Calculated properties

InGaZnO4 (amorphous, low density, 5.24 g/cm³), In atom (neighbours O at 2.00, 2.18, 2.21 and 2.22 Å; nearest metal In at 3.03 Å; 2.19 Å from the defect) with the most spin in its sphere at an O vacancy (charge +1; the missing O was bonded to 2 In and 2 Zn; nearest metals In at 2.2 Å, Zn at 2.4 Å, In at 2.5 Å, Zn at 2.6 Å and Ga at 3.7 Å) by LAK on r2SCAN geometries (remark: not checked against measurements; a learned potential made the glass; the isotropic part lacks core polarization; this form is never the stable one in HSE06) → ¹¹⁵In hyperfine tensor average (Axx + Ayy + Azz)/3 2298 MHz, ¹¹⁵In A-tensor principal value (smallest by absolute value) 2232 MHz, middle eigenvalue of the In-115 hyperfine matrix (ordered by magnitude) 2240 MHz, principal ¹¹⁵In hyperfine coupling constant of greatest magnitude 2421 MHz